Formula	Symmetry	System	Theory	Result
TaW₄	R-3m	(11-20)-plane biaxial strain: +1%	PET-OMAD-S (machine-learned potential)	frequency of the lowest Γ-point optical mode (negative values denote imaginary frequencies) 147.9 1/cm
SrPdZnGa	R3m	-	r²SCAN	formation energy per atom -0.6 eV/atom